Relaxed structures from a DFT study of a Si vacancy near the interface of HfO2/SiO2 on Si0.75Ge0.25(001) strained to Si

They can include metastable forms and reference structures, such as a clean host or a free molecule. Learned potentials proposed many of the starting structures, and made any amorphous part.

A periodic cell (Ge22H4Hf33O130Si99, charge +1, net moment 1 μB), relaxed in r2SCAN:
288
Lattice="10.8885 0 0 0 10.8885 0 1.0626 -0.3853 38.1647" pbc="T T T"
O 2.941 2.756 0.114
Si 4.109 3.898 0.213
O 8.347 8.156 0.152
Si 9.519 9.282 0.2
Si 1.997 7.021 0.322
Si 4.086 9.375 0.275
Si 1.651 1.801 0.36
Si 7.25 6.991 0.394
Si 7.657 1.845 0.48
Si 9.355 3.621 0.59
Si 0.27 8.145 1.513
Ge 2.802 0.045 1.551
Si 8.586 0.074 1.649
Si 5.788 2.838 1.56
Ge 5.632 8.209 1.619
Ge 8.346 5.404 1.747
Si 3.113 5.486 1.685
Ge 0.272 2.787 1.977
Ge 4.442 1.313 2.819
Ge 7.04 9.652 2.941
Si 9.856 6.778 2.953
Si 1.516 9.527 3.001
Si 6.946 4.12 3.147
Si 4.365 6.854 3.087
Si 9.81 1.303 3.213
Ge 1.925 4.15 3.33
Si 5.623 0.039 4.444
Si 8.355 2.721 4.431
Ge 8.388 8.132 4.37
Si 2.907 8.198 4.371
Si 5.579 5.442 4.487
Si 0.244 5.483 4.471
Si 0.252 10.833 4.513
Si 3.954 4.048 5.471
Si 6.962 1.401 5.763
Si 9.725 4.098 5.791
Si 6.98 6.798 5.814
Si 1.523 6.899 5.776
Si 4.255 9.54 5.783
Si 9.69 9.523 5.787
Si 1.545 1.342 5.86
Ge 5.411 2.727 6.982
Ge 2.846 5.444 7.098
Si 2.93 0.026 7.183
Ge 8.31 0.012 7.156
Si 11.062 2.723 7.177
Si 8.358 5.459 7.16
Si 5.62 8.177 7.164
Ge 11.004 8.158 7.195
Ge 6.865 4.108 8.447
Si 9.685 1.37 8.539
Si 1.499 4.106 8.543
Si 4.266 6.786 8.508
Si 4.241 1.38 8.566
Si 9.661 6.787 8.602
Si 6.961 9.529 8.561
Ge 1.51 9.563 8.555
Si 5.638 0.031 9.918
Si 10.984 0.004 9.923
Ge 8.248 2.697 9.902
Si 2.896 2.791 9.897
Si 11.038 5.438 9.946
Si 5.572 5.455 9.925
Ge 2.905 8.142 9.936
Si 8.307 8.178 9.947
Si 1.5 1.397 11.134
Si 9.613 4.106 11.253
Si 1.503 6.793 11.325
Si 6.926 6.817 11.278
Si 4.315 9.549 11.262
Si 6.94 1.336 11.391
Si 4.255 4.107 11.353
Si 9.643 9.537 11.355
Ge 2.902 0.092 12.499
Ge 10.977 2.654 12.528
Si 2.921 5.524 12.702
Ge 8.272 5.465 12.692
Ge 5.622 8.181 12.739
Si 11.044 8.172 12.681
Si 8.28 -0.03 12.794
Si 5.604 2.724 12.761
Ge 1.494 4.063 13.87
Si 1.593 9.586 13.873
Si 4.229 1.32 14.069
Si 9.71 1.309 14.064
Si 9.689 6.839 14.072
Si 6.927 4.09 14.165
Si 4.179 6.902 14.186
Ge 6.98 9.512 14.342
Si 2.581 2.498 15.224
Si 10.863 5.204 15.232
Si 0.49 0.165 15.3
Si 8.656 2.955 15.329
Si 3.205 8.763 15.356
Si 5.002 10.411 15.396
Si 5.785 5.749 15.454
Si 8.207 7.825 15.631
O 1.511 1.369 15.729
O 9.761 4.094 15.788
O 7.013 6.744 15.868
H 0.751 5.816 16.33
O 3.013 3.305 16.561
O 8.133 2.177 16.663
O 11.138 10.235 16.702
H 5.252 -0.043 16.8
O 2.422 8.645 16.82
O 5.071 5.41 16.876
O 8.853 8.059 17.122
Si 1.227 9.359 17.686
O 6.441 3.548 18.029
Si 2.554 3.372 18.116
Si 7.822 2.709 18.166
O 1.031 3.969 18.222
O 9.995 5.899 18.156
Si 5.28 4.646 18.282
Si 9.744 7.486 18.369
O 11.174 8.242 18.376
O 9.193 3.459 18.643
O 2.646 1.888 18.723
O 3.792 4.205 18.784
Si 10.468 4.48 18.811
O 1.917 10.262 18.833
O 7.409 1.501 19.129
O 5.919 5.565 19.451
Si 2.034 0.754 19.684
O 8.969 7.731 19.797
O 11.425 1.279 20.053
O 6.64 10.069 20.147
Si 7.504 0.545 20.419
O 10.7 4.725 20.379
O 9.101 0.259 20.593
O 2.904 0.569 21.027
Si 6.37 5.185 20.967
Si 10.361 1.031 21.22
O 7.815 4.527 21.229
Si 9.177 7.988 21.392
Hf 5.98 8.798 21.483
O 5.27 4.151 21.599
O 6.37 6.658 21.669
O 10.356 8.946 21.737
O 7.054 1.212 21.811
O 3.239 5.752 21.83
Hf 9.697 4.46 21.997
O 4.131 8.226 22.048
O 10.007 2.415 22.064
O 9.304 6.577 22.243
O 7.841 8.572 22.223
O 2.84 3.136 22.328
O 1.533 7.689 22.318
Si 3.876 4.36 22.358
O 11.012 0.274 22.5
Si 2.998 7.179 22.537
O 5.37 10.278 22.743
Hf 3.134 1.028 22.942
O 11.277 4.808 23.308
Hf 0.676 9.228 23.285
Hf 7.565 6.634 23.5
O 2.566 9.954 23.45
Hf 6.563 0.846 23.701
O 4.885 1.952 23.749
O 1.576 1.806 23.891
O 3.827 4.593 24.016
O 6.455 5.004 23.988
Hf 10.42 1.534 24.123
O 8.845 4.859 24.113
O 8.394 1.977 24.174
O 3.331 7.202 24.213
O 5.864 7.611 24.204
Hf 1.831 3.821 24.334
Hf 4.421 9.191 24.294
O 11.446 7.825 24.825
Hf 10.417 6.027 24.895
O 10.628 10.6 24.904
O 8.715 7.446 24.953
O 6.208 10.141 25.057
O 3.703 0.327 25.226
Hf 7.489 3.602 25.18
Hf 5.025 5.918 25.152
O 10.989 3.066 25.424
O 1.366 5.475 25.628
O 6.566 1.667 25.711
Hf 4.527 2.194 25.882
O 2.702 3.007 26.063
O 5.573 4.006 26.103
Hf 2.141 7.311 26.173
O 3.703 8.764 26.196
O 6.687 6.268 26.494
O 3.745 6.018 26.676
O 8.595 9.764 26.687
O 9.779 5.99 26.773
Hf 6.813 -0.25 26.919
Hf 8.289 7.581 26.948
O 1.449 0.772 27.028
O 1.272 9.116 27.036
Hf 10.514 10.415 26.956
O 7.984 3.751 27.074
Hf 3.014 10.468 27.071
O 9.919 1.448 27.203
Hf 0.932 2.713 27.319
O 4.677 0.892 27.523
O 6.488 8.815 27.729
Hf 6.5 4.913 28.062
O 1.923 6.892 28.235
O 9.968 7.94 28.185
O 7.256 1.126 28.358
O 10.382 3.908 28.37
Hf 8.866 2.491 28.539
O 2.234 3.788 28.489
O 4.895 3.667 28.638
Hf 3.37 5.472 28.658
O 8.019 6.165 28.719
Hf 9.953 5.854 28.911
O 5.215 6.392 29.018
O 2.772 9.703 29.032
O 10.616 10.329 29.047
Hf 0.831 8.51 29.139
Hf 5.587 1.869 29.369
O 0.927 1.864 29.532
O 7.293 3.464 29.572
Hf 5.764 8.331 29.562
O 5.393 10.476 29.832
O 3.722 1.496 30.081
O 11.059 6.944 30.288
O 9.271 1.874 30.44
Hf 2.362 2.97 30.367
O 7.385 8.218 30.542
O 2.898 5.12 30.552
Hf 3.586 10.35 30.693
Hf 10.899 0.489 30.752
O 9.543 4.658 30.91
O 4.405 8.467 31.075
O 0.946 9.362 31.052
O 5.861 2.481 31.411
Hf 7.931 3.237 31.551
O 1.944 0.851 31.801
O 1.067 3.688 31.829
Si 10.587 4.506 32.122
Si 7.717 8.416 32.11
O 3.519 3.386 32.238
O 7.078 4.925 32.233
Hf 11.173 7.869 32.295
O 2.403 7.213 32.444
O 9.18 7.86 32.383
O 9.89 0.09 32.452
O 7.464 9.961 32.5
Hf 2.524 5.184 32.621
Si 4.84 2.592 32.681
O 7.825 1.719 32.819
O 11.243 5.817 32.789
O 6.511 7.593 32.927
O 3.219 9.835 32.896
Si 8.419 0.253 33.095
O 4.261 1.123 33.087
O 4.738 5.942 33.119
Hf 4.066 7.952 33.133
Si 2.752 0.472 33.182
O 9.778 3.598 33.239
Si 6.388 5.939 33.247
O 5.459 3.31 34.015
O 11.231 8.716 34.1
O 1.949 0.78 34.521
O 2.442 5.181 34.595
O 8.287 0.078 34.727
O 7.22 5.835 34.657
Si 10.007 3.453 34.887
O 3.443 7.591 35.01
O 11.527 2.898 35.249
O 8.814 2.536 35.444
O 9.286 7.478 35.42
O 3.514 2.546 35.531
Si 5.14 2.805 35.54
O 9.678 4.925 35.458
Si 10.79 8.137 35.525
Si 1.975 1.982 35.616
Si 8.517 6.065 35.611
Si 2.458 6.43 35.612
Si 7.844 1.262 35.726
O 6.23 1.586 35.723
O 11.849 6.98 35.925
O 5.467 3.828 36.78
O 10.846 9.22 36.779
O 1.859 1.345 37.115
O 2.86 5.835 37.09
O 7.891 5.993 37.117
O 8.217 0.808 37.232
H 5.722 9.604 37.216
H 10.971 3.696 37.463
O 4.036 7.872 38.033

A periodic cell (Ge22H4Hf33O130Si99, charge +1, net moment 1 μB), relaxed in r2SCAN:
288
Lattice="10.8885 0 0 0 10.8885 0 1.0626 -0.3853 38.1647" pbc="T T T"
O 2.797 2.877 0.116
O 2.887 8.673 0.071
Si 4.038 3.934 0.207
O 8.307 8.163 0.159
Si 9.457 9.316 0.195
Si 2.05 7.279 0.338
Si 1.604 1.817 0.39
Si 7.489 1.825 0.442
Si 9.122 3.598 0.445
Si 7.194 7.008 0.381
Si 4.094 9.661 0.588
Si 5.708 2.856 1.531
Si 0.233 8.229 1.527
Si 8.491 0.088 1.632
Si 3.063 5.597 1.615
Ge 8.287 5.404 1.722
Ge 5.586 8.184 1.666
Ge 10.887 2.789 1.776
Ge 2.9 0.36 2.03
Ge 1.542 4.236 2.922
Si 9.812 6.798 2.92
Ge 7 9.639 2.955
Si 6.905 4.083 3.122
Si 4.323 6.809 3.141
Si 1.496 9.569 3.063
Si 9.742 1.293 3.19
Ge 2.876 2.482 4.122
Si 5.568 -0.013 4.401
Si 8.304 2.69 4.427
Si 0.168 5.48 4.438
Ge 8.371 8.121 4.369
Si 2.873 8.176 4.4
Si 5.612 5.417 4.505
Si 0.17 10.81 4.526
Si 4.222 3.929 5.642
Si 6.925 1.331 5.738
Si 1.547 1.32 5.786
Si 9.696 4.066 5.772
Si 1.536 6.805 5.756
Si 6.995 6.779 5.82
Si 4.247 9.514 5.787
Si 9.681 9.466 5.806
Ge 5.569 2.668 7.137
Si 11.067 2.705 7.145
Ge 2.875 5.349 7.08
Ge 8.298 -0.057 7.156
Si 2.921 0.008 7.173
Si 8.374 5.435 7.174
Si 5.626 8.139 7.174
Ge 11.041 8.099 7.188
Si 9.698 1.331 8.507
Si 1.51 4.056 8.54
Ge 6.958 4.079 8.529
Si 4.275 6.726 8.497
Ge 1.533 9.525 8.547
Si 4.253 1.33 8.587
Si 9.684 6.758 8.605
Si 6.954 9.486 8.578
Si 5.643 -0.014 9.943
Si 10.995 -0.04 9.909
Ge 8.323 2.656 9.942
Si 2.91 2.75 9.905
Si 5.595 5.42 9.94
Si 11.064 5.403 9.947
Ge 2.929 8.1 9.928
Si 8.324 8.14 9.955
Si 1.511 1.353 11.13
Si 9.665 4.07 11.279
Si 1.526 6.762 11.323
Si 6.942 6.784 11.289
Si 4.331 9.499 11.276
Si 6.966 1.299 11.395
Si 4.272 4.072 11.358
Si 9.657 9.507 11.355
Ge 2.914 0.048 12.501
Ge 11.021 2.617 12.55
Ge 8.296 5.428 12.697
Si 2.943 5.495 12.706
Si 11.063 8.14 12.678
Si 8.3 -0.063 12.804
Si 5.627 2.69 12.761
Ge 5.646 8.148 12.754
Ge 1.529 4.034 13.883
Si 1.605 9.551 13.882
Si 4.249 1.283 14.063
Si 9.733 1.278 14.07
Si 9.709 6.809 14.07
Si 6.945 4.057 14.168
Si 4.2 6.871 14.192
Ge 7.001 9.482 14.353
Si 2.612 2.466 15.232
Si 10.888 5.177 15.233
Si 0.512 0.137 15.31
Si 8.679 2.927 15.329
Si 3.223 8.733 15.362
Si 5.021 10.381 15.4
Si 5.805 5.72 15.457
Si 8.229 7.793 15.632
O 1.537 1.34 15.731
O 9.784 4.067 15.786
O 7.039 6.708 15.871
H 0.772 5.792 16.331
O 3.048 3.272 16.567
O 8.157 2.153 16.665
O 11.161 10.212 16.713
H 5.262 -0.065 16.803
O 2.446 8.621 16.829
O 5.084 5.39 16.876
O 8.879 8.034 17.119
Si 1.25 9.334 17.696
O 6.471 3.542 18.021
Si 2.581 3.346 18.12
Si 7.845 2.694 18.165
O 1.058 3.945 18.221
O 10.016 5.873 18.151
Si 5.303 4.629 18.282
Si 9.766 7.46 18.368
O 11.198 8.213 18.379
O 9.221 3.434 18.644
O 2.672 1.861 18.723
O 3.817 4.181 18.789
Si 10.495 4.458 18.81
O 1.936 10.237 18.845
O 7.419 1.488 19.123
O 5.938 5.553 19.448
Si 2.054 0.734 19.689
O 8.987 7.711 19.791
O 0.559 1.268 20.049
O 6.66 10.057 20.139
Si 7.522 0.533 20.412
O 10.725 4.712 20.376
O 9.121 0.253 20.582
O 2.922 0.555 21.032
Si 6.388 5.178 20.964
Si 10.379 1.025 21.214
O 7.834 4.52 21.224
Si 9.197 7.98 21.385
Hf 5.997 8.791 21.479
O 5.288 4.144 21.596
O 6.388 6.652 21.662
O 10.375 8.941 21.723
O 7.075 1.202 21.803
O 3.257 5.746 21.825
Hf 9.715 4.454 21.992
O 4.146 8.221 22.039
O 10.024 2.41 22.056
O 9.324 6.571 22.238
O 7.861 8.565 22.215
O 2.856 3.13 22.323
O 1.549 7.682 22.31
Si 3.893 4.353 22.354
O 11.027 0.269 22.495
Si 3.014 7.173 22.53
O 5.386 10.275 22.734
Hf 3.15 1.024 22.945
O 11.294 4.806 23.301
Hf 0.691 9.223 23.276
O 2.58 9.946 23.446
Hf 7.583 6.632 23.493
Hf 6.578 0.845 23.692
O 4.905 1.955 23.737
O 1.59 1.804 23.888
O 3.843 4.587 24.012
O 6.47 5.004 23.978
Hf 10.435 1.533 24.118
O 8.861 4.858 24.107
O 8.409 1.977 24.163
O 3.348 7.198 24.205
O 5.88 7.612 24.192
Hf 1.845 3.82 24.33
Hf 4.436 9.188 24.283
O 11.463 7.823 24.816
Hf 10.435 6.027 24.888
O 8.734 7.448 24.942
O 10.64 10.597 24.893
O 6.221 10.143 25.046
Hf 5.039 5.919 25.144
O 3.716 0.334 25.206
Hf 7.505 3.602 25.168
O 11.004 3.069 25.417
O 1.384 5.475 25.622
O 6.581 1.668 25.701
Hf 4.542 2.201 25.869
O 2.716 3.009 26.061
O 5.59 4.009 26.093
Hf 2.157 7.312 26.168
O 3.716 8.769 26.185
O 6.704 6.273 26.479
O 3.763 6.022 26.673
O 8.609 9.768 26.677
O 9.798 5.997 26.766
Hf 6.828 -0.242 26.906
Hf 8.306 7.585 26.935
Hf 10.528 10.42 26.945
O 1.458 0.778 27.011
O 1.283 9.119 27.022
O 8 3.757 27.06
Hf 3.022 10.476 27.05
O 9.93 1.453 27.188
Hf 0.947 2.719 27.317
O 4.685 0.9 27.506
O 6.5 8.816 27.701
Hf 6.514 4.919 28.047
O 1.941 6.901 28.23
O 9.98 7.945 28.179
O 7.267 1.136 28.342
O 10.393 3.916 28.363
Hf 8.88 2.496 28.525
O 2.245 3.801 28.487
O 4.908 3.68 28.624
Hf 3.384 5.48 28.661
O 8.033 6.168 28.705
Hf 9.966 5.859 28.905
O 5.234 6.396 29.005
O 2.773 9.723 29.012
O 10.627 10.337 29.033
Hf 0.841 8.516 29.131
Hf 5.601 1.884 29.354
O 0.935 1.877 29.515
Hf 5.783 8.334 29.529
O 7.306 3.471 29.558
O 5.413 10.491 29.804
O 3.735 1.516 30.064
O 11.072 6.947 30.282
O 9.281 1.881 30.426
Hf 2.365 2.983 30.368
O 7.404 8.211 30.506
O 2.91 5.128 30.556
Hf 10.909 0.497 30.737
Hf 3.607 10.372 30.657
O 9.557 4.663 30.919
O 4.41 8.474 31.019
O 0.943 9.37 31.042
O 5.866 2.497 31.396
Hf 7.942 3.245 31.536
O 1.951 0.877 31.774
O 1.079 3.697 31.837
Si 10.598 4.508 32.135
Si 7.731 8.418 32.073
O 3.523 3.398 32.236
O 7.085 4.931 32.216
Hf 11.184 7.873 32.288
O 9.895 0.097 32.433
O 2.414 7.219 32.416
O 9.189 7.864 32.364
O 7.469 9.967 32.439
Hf 2.536 5.197 32.64
Si 4.849 2.607 32.667
O 7.827 1.723 32.798
O 11.253 5.82 32.805
O 3.237 9.853 32.825
O 6.519 7.6 32.891
Si 8.418 0.253 33.059
Si 2.764 0.481 33.148
O 4.271 1.137 33.07
O 4.746 5.957 33.102
Hf 4.093 7.973 33.065
O 9.792 3.584 33.241
Si 6.396 5.948 33.227
O 5.457 3.331 34.003
O 11.225 8.724 34.092
O 1.954 0.752 34.49
O 2.502 5.273 34.622
O 7.224 5.845 34.636
O 8.263 0.051 34.684
Si 10.009 3.419 34.89
O 3.46 7.727 34.944
O 11.536 2.863 35.255
O 8.821 2.486 35.437
O 9.305 7.455 35.41
O 3.503 2.536 35.504
Si 5.127 2.801 35.518
O 9.661 4.895 35.452
Si 10.79 8.15 35.521
Si 1.984 1.929 35.609
Si 8.518 6.054 35.599
Si 2.518 6.563 35.592
Si 7.817 1.226 35.69
O 6.21 1.577 35.674
O 11.886 7.031 35.933
O 5.446 3.806 36.772
O 10.797 9.236 36.773
O 1.915 1.238 37.089
O 7.873 5.999 37.098
O 3.046 6.127 37.077
O 8.133 0.731 37.194
H 10.764 3.665 37.334
H 5.729 9.976 37.575

A periodic cell (Ge22H4Hf33O130Si99, charge +1, net moment 1 μB), relaxed in r2SCAN:
288
Lattice="10.8885 0 0 0 10.8885 0 1.0626 -0.3853 38.1647" pbc="T T T"
O 2.711 2.751 0.155
O 8.347 8.095 0.155
Si 9.518 9.226 0.18
Si 1.47 1.715 0.329
Si 4.033 3.666 0.346
Si 2.061 7.024 0.261
Si 4.054 9.434 0.28
Si 7.181 6.996 0.389
Si 9.014 3.545 0.504
Si 7.409 1.736 0.568
Ge 2.69 0.034 1.523
Si 0.273 8.083 1.482
Si 8.574 0.02 1.611
Si 3.142 5.487 1.628
Ge 5.591 8.235 1.622
Ge 8.199 5.364 1.746
Ge 10.866 2.768 1.764
Si 5.576 2.452 1.956
Ge 1.537 4.238 2.902
Si 9.784 6.753 2.903
Ge 7.04 9.655 2.934
Si 1.484 9.496 2.978
Si 4.357 6.831 3.1
Si 9.741 1.3 3.195
Si 6.862 4.031 3.18
Si 5.642 0.302 4.153
Si 2.937 8.241 4.346
Ge 8.413 8.168 4.345
Ge 2.888 2.812 4.355
Si 0.207 5.53 4.435
Si 0.246 -0.041 4.463
Si 8.369 2.749 4.459
Si 5.657 5.499 4.516
Si 4.32 9.704 5.619
Si 6.974 1.411 5.735
Si 1.586 6.892 5.727
Si 1.597 1.37 5.772
Si 4.266 4.131 5.769
Si 9.756 4.131 5.783
Si 7.048 6.858 5.814
Si 9.737 9.533 5.769
Ge 8.347 0.018 7.123
Si 2.992 0.076 7.131
Ge 5.618 2.75 7.146
Si 5.661 8.291 7.079
Si 0.227 2.768 7.15
Ge 2.887 5.515 7.157
Si 8.415 5.505 7.171
Ge 11.077 8.171 7.165
Si 9.743 1.393 8.499
Si 1.552 4.125 8.547
Ge 7.009 4.151 8.535
Si 4.334 6.883 8.485
Ge 1.592 9.594 8.514
Si 7.004 9.56 8.546
Si 4.297 1.4 8.575
Si 9.733 6.823 8.594
Si 11.048 0.027 9.888
Si 5.694 0.053 9.923
Ge 8.369 2.725 9.94
Si 2.958 2.817 9.899
Si 5.638 5.522 9.914
Si 11.098 5.469 9.95
Ge 2.971 8.2 9.936
Si 8.364 8.21 9.932
Si 1.555 1.421 11.122
Si 9.707 4.133 11.284
Si 4.318 4.155 11.337
Si 1.572 6.829 11.314
Si 6.992 6.856 11.281
Si 4.382 9.582 11.278
Si 9.704 9.57 11.334
Si 7.008 1.363 11.385
Ge 2.957 0.124 12.498
Ge 11.062 2.677 12.548
Si 5.667 2.762 12.745
Ge 8.332 5.493 12.694
Si 2.982 5.557 12.699
Ge 5.689 8.213 12.748
Si 11.099 8.2 12.668
Si 8.343 -0.005 12.79
Ge 1.569 4.095 13.883
Si 1.648 9.613 13.865
Si 9.771 1.335 14.062
Si 4.288 1.355 14.058
Si 9.748 6.868 14.07
Si 6.984 4.117 14.162
Si 4.241 6.931 14.184
Ge 7.042 9.543 14.348
Si 2.643 2.521 15.232
Si 10.92 5.23 15.234
Si 0.546 0.186 15.297
Si 8.71 2.978 15.327
Si 3.259 8.79 15.349
Si 5.058 10.445 15.39
Si 5.838 5.771 15.456
Si 8.261 7.847 15.632
O 1.571 1.388 15.722
O 9.816 4.117 15.783
O 7.066 6.766 15.867
H 0.799 5.842 16.337
O 3.067 3.312 16.577
O 8.179 2.196 16.656
O 11.189 10.252 16.696
H 5.298 -0.003 16.794
O 2.471 8.662 16.809
O 5.12 5.423 16.873
O 8.905 8.077 17.122
Si 1.274 9.371 17.68
O 6.473 3.549 18.023
Si 2.594 3.384 18.128
Si 7.858 2.716 18.162
O 1.069 3.979 18.224
O 10.04 5.909 18.155
Si 5.32 4.654 18.279
Si 9.791 7.497 18.369
O 11.222 8.253 18.37
O 9.227 3.47 18.639
O 2.683 1.904 18.742
O 3.83 4.225 18.788
Si 10.504 4.489 18.813
O 1.965 10.274 18.825
O 7.448 1.501 19.12
O 5.962 5.568 19.448
Si 2.068 0.759 19.688
O 9.008 7.735 19.792
O 0.564 1.272 20.047
O 6.664 10.068 20.137
Si 7.53 0.544 20.412
O 10.728 4.728 20.382
O 9.127 0.254 20.59
O 2.932 0.563 21.032
Si 6.392 5.179 20.968
Si 10.389 1.024 21.215
O 7.836 4.518 21.232
Si 9.197 7.983 21.392
Hf 6 8.795 21.473
O 5.286 4.147 21.59
O 6.388 6.652 21.67
O 10.371 8.943 21.743
O 7.074 1.207 21.803
O 3.254 5.744 21.823
Hf 9.718 4.454 21.996
O 4.153 8.216 22.048
O 10.03 2.408 22.058
O 9.319 6.57 22.239
O 7.857 8.567 22.215
O 2.856 3.127 22.324
O 1.553 7.685 22.309
Si 3.892 4.352 22.352
O 11.042 0.268 22.494
Si 3.016 7.17 22.532
O 5.393 10.267 22.736
Hf 3.15 1.02 22.949
O 11.294 4.801 23.308
Hf 0.696 9.219 23.285
O 2.586 9.943 23.448
Hf 7.58 6.624 23.497
Hf 6.58 0.839 23.696
O 4.903 1.943 23.747
O 1.591 1.8 23.892
O 3.842 4.585 24.01
O 6.473 4.992 23.985
Hf 10.435 1.525 24.116
O 8.861 4.848 24.108
O 8.409 1.97 24.167
O 3.346 7.19 24.208
O 5.881 7.599 24.208
Hf 1.849 3.813 24.335
Hf 4.44 9.178 24.287
O 11.462 7.809 24.819
Hf 10.429 6.014 24.898
O 10.636 10.588 24.893
O 8.73 7.433 24.952
Hf 5.04 5.905 25.149
O 6.221 10.133 25.05
O 3.716 0.319 25.22
Hf 7.505 3.591 25.181
O 10.998 3.056 25.419
O 1.378 5.461 25.631
O 6.583 1.655 25.708
Hf 4.542 2.18 25.886
O 2.716 2.993 26.059
O 5.587 3.993 26.096
Hf 2.156 7.298 26.169
O 3.715 8.754 26.189
O 6.699 6.248 26.493
O 3.758 6.002 26.672
O 8.603 9.746 26.685
O 9.782 5.967 26.772
Hf 6.82 -0.266 26.916
Hf 8.295 7.564 26.946
Hf 10.521 10.402 26.946
O 1.454 0.756 27.012
O 1.277 9.098 27.028
O 7.992 3.73 27.08
Hf 3.02 10.455 27.062
O 9.921 1.433 27.198
Hf 0.934 2.694 27.314
O 4.69 0.87 27.518
O 6.492 8.795 27.719
Hf 6.506 4.891 28.06
O 1.94 6.878 28.231
O 9.97 7.914 28.184
O 7.263 1.106 28.357
O 10.387 3.886 28.37
Hf 8.873 2.468 28.547
O 2.24 3.759 28.482
O 4.903 3.641 28.624
Hf 3.374 5.445 28.651
O 8.017 6.145 28.721
Hf 9.949 5.826 28.91
O 5.217 6.364 29.015
O 2.767 9.694 29.022
O 10.616 10.306 29.033
Hf 0.831 8.485 29.13
Hf 5.598 1.854 29.375
O 0.917 1.839 29.517
Hf 5.766 8.306 29.548
O 7.29 3.43 29.581
O 5.403 10.457 29.825
O 3.729 1.481 30.067
O 11.063 6.908 30.277
O 9.267 1.839 30.447
Hf 2.353 2.937 30.362
O 2.893 5.081 30.541
O 7.383 8.204 30.532
Hf 10.894 0.457 30.744
Hf 3.595 10.334 30.675
O 9.527 4.625 30.909
O 4.395 8.441 31.048
O 0.922 9.331 31.043
O 5.853 2.462 31.434
Hf 7.925 3.193 31.57
O 1.947 0.827 31.762
O 1.049 3.65 31.825
Si 10.569 4.466 32.123
Si 7.707 8.377 32.104
O 3.506 3.357 32.24
O 7.063 4.878 32.251
Hf 11.155 7.83 32.28
O 9.89 0.049 32.448
O 2.382 7.182 32.414
O 9.163 7.803 32.372
O 7.464 9.915 32.517
Hf 2.505 5.153 32.607
Si 4.829 2.578 32.705
O 7.82 1.665 32.831
O 11.224 5.778 32.787
O 6.488 7.554 32.902
O 3.211 9.813 32.866
Si 8.427 0.204 33.109
O 4.249 1.102 33.089
O 4.709 5.911 33.094
Hf 4.045 7.923 33.101
Si 2.742 0.45 33.151
O 9.741 3.553 33.228
Si 6.357 5.905 33.239
O 5.411 3.293 34.064
O 11.209 8.671 34.086
O 1.902 0.764 34.462
O 2.429 5.143 34.577
O 8.315 0.016 34.745
O 7.157 5.819 34.665
Si 9.947 3.399 34.884
O 3.405 7.573 34.971
O 11.481 2.871 35.228
O 9.602 4.876 35.436
O 9.255 7.435 35.405
O 8.768 2.466 35.457
Si 10.763 8.086 35.506
O 6.169 1.444 35.604
Si 1.922 1.938 35.583
O 3.472 2.489 35.556
Si 5.107 2.694 35.568
Si 8.466 6.035 35.605
Si 2.437 6.404 35.579
Si 7.789 1.186 35.723
O 11.819 6.925 35.903
O 10.822 9.168 36.759
O 5.514 3.549 36.922
O 1.764 1.242 37.042
O 2.879 5.828 37.048
O 7.842 5.984 37.113
O 8.007 0.774 37.272
H 10.574 3.545 37.337
H 5.746 9.664 37.25
O 4.062 7.894 37.966
